DFT results

We ran PET-OMat-S (machine-learned potential) on Ga$_2$GeN (#194) (at p = 12 GPa) and found that its mean atomic volume is 13.2 Å³ per atom.
We ran MVS on CuAl$_2$O$_4$ spinel (+0.5% axial strain in the [001] direction) and found that its DOS near E$_F$ (about ±0.4 eV) is 0.417 states/eV per atom, its spin polarisation of the electronic states near the Fermi level is -99.39 % and its highest spin moment of any atom is 0.673 Bohr magnetons.
We ran OFR2 on As$_2$SeTe$_2$ (#166) and found that its m$_h$* (harmonic average over directions) is 0.272 m0.
We ran BEEF-vdW on Mg$_2$Ga$_2$S$_5$ (#164) (-1% biaxial strain parallel to (0001)) and found that its strain energy E$_s$ is 1.996 meV per atom and its mean in-plane stress σ$_∥$ (positive = tensile) is -1.408 GPa.
We ran r2SCAN on Nb$_3$Co$_2$PtSi$_3$ (#156) and found that its mean atomic volume is 15.9 Å³ per atom.
When Y$_3$Co$_7$Ir$_2$ (#166) is calculated with BEEF-vdW, the net magnetic moment μ is 0.57 μ_B/atom.
When ordered Zr$_{0.75}$Hf$_{0.25}$O$_2$ (#25) (+4.5% shear, axes [100] and [010]) is calculated with PBEsol, the static k value is 56.1.
We ran EAM (force field) on mu-phase Ta$_7$Ni$_6$ (remark: without LO-TO splitting) and found that its highest phonon wavenumber at q = 0 (without LO–TO splitting) is 337 1/cm.
When GaAlSTeSe (#1) (-1.5% biaxial strain parallel to (100)) is calculated with HSE06, the onset of the high-absorption region (α ≥ 10/μm) is 3.374 eV, the power reflection coefficient at 589 nm is 21.11 %, the index of refraction at 589 nm is 2.700, the k (589 nm) is 0.000, the index of refraction at 193 nm is 2.492 and the k (193 nm) is 2.260.
We ran PBEsol on cubic quadruple perovskite SrMn$_7$O$_{12}$ (-3% biaxial strain parallel to (001)) (remark: doubtful: two programs disagree under PBEsol) and found that its DOS near E$_F$ (about ±0.4 eV) is 0.427 states/eV per atom.
We ran MACE-MPA-0 (machine-learned potential) on ordered Mg$_{0.25}$Cd$_{0.25}$Zn$_{0.5}$O (#25) and found that its mean atomic volume is 13.3 Å³ per atom.
We ran PET-OMat-S (machine-learned potential) on Zr$_2$TaSb (#123) and found that its lowest Γ-point phonon frequency excluding acoustic modes (imaginary reported as negative) is 113.8 1/cm.